| Compound | Symmetry | System | Functional | Remark | Result |
|---|---|---|---|---|---|
| CuAl4(11-20) | R-3m | 11.2 Å thin film | PBEsol | - | D(E) averaged from about 0.2 eV below to about 0.2 eV above EF 0.407 states/eV per atom |
| Cu3SbSe4 | Pmn21 | Te substituting for Se (site 1 of 3), 1 in 16 | LDA | doubtful: it includes the strain energy of another functional's geometry | substitution energy 0.38 eV |
| IrF4 | Fdd2 | (010) surface, 14.3 Å film | PBEsol | - | magnetization M 0.33 μB per atom |
| Pd13Ni2(1 0 0) | P-1 | 9.3 Å thin film | v2-sregTM | - | magnetization M 0.45 μB per atom |
| Ti2Pt2Se3STe4 | P1 | - | r2SCAN+rVV10 | - | crystallographic density Dx 7.293 g/cm³; mean nearest-neighbor separation 2.519 Å; cell parameter a 7.119 Å; b 7.161 Å; lattice constant c 7.321 Å; mean Se–neighbor distance (3 nearest neighbors) 2.544 Å |
| ordered AlP0.75As0.25 | Amm2 | neutral phosphorus self-interstitial (P_{i}), 32-atom supercell, elemental reference states | OFR2 | - | defect formation energy 3.41 eV |
| BaCuBi | P-6m2 | (11-20) surface, 6.9 Å film | HISS | - | theoretical minimum vertical band gap 0.498 eV |
| BaRh6Ge4 | P-6m2 | neutral rhodium-on-germanium antisite (RhGe) (9-fold site), 33-atom supercell, elemental reference states | PBEsol | - | defect formation energy 3.98 eV |
| half-Heusler ZrPdGe | - | - | HISS | - | theoretical minimum vertical band gap 1.906 eV |
| La3IrSn3Ge2(10-10) | P-62m | 6.6 Å thin film | mBEEF | - | D(E) averaged from about 0.2 eV below to about 0.2 eV above EF 0.551 states/eV per atom |
| Mg2Ag5Cu | Pbam | neutral magnesium vacancy (VMg), 32-atom supercell, elemental reference states | PBEsol | - | defect formation energy 1.56 eV |
| Sc4CP2 | Pbam | - | PBEsol | - | Debye temperature from elastic wave velocities 553.7 K |